Si₀.₅Ge₀.₅(100)(2×1) surface with one hydrogen atom bonded to each end of every dimer, surface Si atom (bonded to H and 2 Ge, and to Cl of the adsorbate; 0.8 Å above the adsorbate-free surface's top heavy atom) beside reacted ClF3 (split into Cl (on Si) and 3 × F (on Si)), areal coverage of 0.82 per square nanometer by r2SCAN ΔSCF on r2SCAN+rVV10 geometries (remark: one random arrangement of the alloy; other products may be lower) => core-level Si 2p3/2 binding energy (from the vacuum level of the adsorbate-free surface, calibrated to one measured line) 105.00 eV, core-level Si 2p3/2 binding-energy shift (relative to the substrate's own line) 1.05 eV, initial-state part of the Si 2p3/2 shift (relative to the substrate's own line) 0.68 eV, final-state (screening) part of the Si 2p3/2 shift (relative to the substrate's own line) 0.37 eV
clean CoSi₂(111) surface with Si–Co–Si trilayer termination, surface Si atom (bonded to 3 Co and 3 Si, and to Cl of the adsorbate; level with the adsorbate-free surface's top heavy atom) beside intact adsorbed AlMe2Cl, areal coverage of 0.91 per square nanometer by PBEsol ΔSCF on r2SCAN+rVV10 geometries (remark: its lab check passed, but had no case like this; at best metastable, as a reacted form is lower) => core-level Si 2p3/2 binding energy (from the Fermi level, calibrated to one measured line) 99.78 eV, core-level Si 2p3/2 binding-energy shift (relative to the substrate's own line) 0.21 eV
bare C54-TiSi2(001), surface Si atom (bonded to 4 Ti and Si, and to Ga of the adsorbate; level with the adsorbate-free surface's top heavy atom) beside intact adsorbed GaEt3, coverage 0.64 per nm² by RPBE ΔSCF on r2SCAN+rVV10 geometries (remark: its lab check passed, but had no case like this; the thin slab distorts; the surface is metastable, as it has a lower form; at best metastable, as a reacted form is lower) => core-level Si 2p3/2 binding energy (from the Fermi level, calibrated to one measured line) 99.15 eV, core-level Si 2p3/2 binding-energy shift (relative to the substrate's own line) 0.07 eV
clean β-Si₃N₄(0001) slab, Si atom (bonded to 3 C and N) of intact adsorbed SiMe3(NMe2), areal coverage of 0.67 per square nanometer by PBEsol ΔSCF on r2SCAN+rVV10 geometries (remark: its lab check passed, but had no case like this; the surface is metastable, as it has a lower form; at best metastable, as a reacted form is lower) => core-level Si 2p3/2 binding energy (from the vacuum level of the adsorbate-free surface, calibrated to one measured line) 106.97 eV, core-level Si 2p3/2 binding-energy shift (relative to the substrate's own line) 0.24 eV
H-covered Si(100)-p(2×1) with all dimers doubly occupied (one H per dimer Si), surface Si atom (bonded to 4 Si; 1.2 Å below the surface's top heavy atom; one of 8 alike) by HSE06 ΔSCF on r2SCAN+rVV10 geometries => core-level Si 2p3/2 binding energy (from the vacuum level, calibrated to one measured line) 103.94 eV, core-level Si 2p3/2 binding-energy shift (relative to the substrate's own line) 0.03 eV
bare RuAl(110), Si atom (bonded to 2 C and 2 Cl) of intact adsorbed SiMe2Cl2, coverage 1.00 per nm² by PBEsol ΔSCF on r2SCAN+rVV10 geometries (remark: its lab check passed, but had no case like this; at best metastable, as a reacted form is lower) => core-level Si 2p3/2 binding energy (from the Fermi level, calibrated to one measured line) 102.19 eV
hydroxylated anatase TiO2(001), with 4.7 terminal OH per nm², Si atom (in C5H16NSi, which has no bond to the surface; bonded to 3 C and N) of reacted SiMe3(NMe2) (turned into C5H16NSi (with H from the slab, with no bond to the surface)), coverage 0.78 per nm² by PBEsol ΔSCF on r2SCAN+rVV10 geometries (remark: its lab check passed, but had no case like this; the real surface's full reconstruction is left out; other products may be lower) => core-level Si 2p3/2 binding energy (from the vacuum level of the adsorbate-free surface, calibrated to one measured line) 107.28 eV
dried amorphous SiO2, with strained, exposed Si and 1.4 free OH per nm², Si atom (in H6NSi2; bonded to 3 H and N; one of 2 alike) of reacted trisilylamine (split into H6NSi2 (on Si) and SiH3 (on O)), coverage 0.69 per nm² by HSE06 ΔSCF on r2SCAN+rVV10 geometries (remark: its lab check passed, but had no case like this; one small patch, and a learned potential made the glass; the surface is metastable, as it has a lower form; other products may be lower) => core-level Si 2p3/2 binding energy (from the vacuum level of the adsorbate-free surface, calibrated to one measured line) 106.96 eV, core-level Si 2p3/2 binding-energy shift (relative to the substrate's own line) -1.89 eV
pristine AlN (101̄0) facet, Si atom (in ClH2Si; bonded to 2 H and Cl, and to N of the surface) of reacted SiH2Cl2 (split into ClH2Si (on Al and N) and Cl (on Al)), areal coverage of 1.08 per square nanometer by HSE06 ΔSCF on r2SCAN+rVV10 geometries (remark: its lab check passed, but had no case like this; other products may be lower) => core-level Si 2p3/2 binding energy (from the vacuum level of the adsorbate-free surface, calibrated to one measured line) 106.85 eV
bare Mo(110) slab, Si atom (in C2H6Si; bonded to 2 C, and to 3 Mo of the surface) of the adsorbed product of the step SiMe3* → SiMe2* + Me* (earlier: SiMe3(NMe2) dissociates at its bond to NMe2), areal coverage of 0.89 per square nanometer by r2SCAN ΔSCF on r2SCAN+rVV10 geometries (remark: its lab check passed, but had no case like this; the product may have lower forms) => core-level Si 2p3/2 binding energy (from the Fermi level, calibrated to one measured line) 99.22 eV
bare Co(0001) slab, Si atom (in C3H9Si; bonded to 3 C, and to 3 Co of the surface) of reacted SiHMe3 (split into C3H9Si (on Co) and H (on Co)), areal coverage of 1.19 per square nanometer by RPBE ΔSCF on r2SCAN+rVV10 geometries (remark: its lab check passed, but had no case like this; other products may be lower) => core-level Si 2p3/2 binding energy (from the Fermi level, calibrated to one measured line) 99.46 eV
OH-terminated amorphous InGaZnO₄ (6.9 OH nm⁻²), Si atom (in H8NSi3; bonded to 3 H and N; one of 2 alike) of reacted trisilylamine (split into H8NSi3 (on O) and H (on Ga)), areal coverage of 0.86 per square nanometer by PBEsol ΔSCF on r2SCAN+rVV10 geometries (remark: its lab check passed, but had no case like this; one small patch, and a learned potential made the glass; the surface is metastable, as it has a lower form; other products may be lower) => core-level Si 2p3/2 binding energy (from the vacuum level of the adsorbate-free surface, calibrated to one measured line) 105.85 eV